First-principles data

compound & space group & case & theory & result \\
\hline
tetragonal Ti$_{4}$ZnRh & P4/nmm & P = 16 GPa & PET-MAD-S 1.6 (machine-learned potential) & volume per atom 14.1 A^3/atom \\
NaGaTe2 & P-4m2 & on the lattice of AgGaTe2 & WC & absorption edge at α = 10 μm⁻¹ 2.376 eV; reflectivity R(λ = 589 nm) 25.02 %; real refractive index (589 nm) 2.931; extinction coefficient k at 589 nm 0.428; real refractive index (193 nm) 1.586; extinction coefficient k at 193 nm 2.291 \\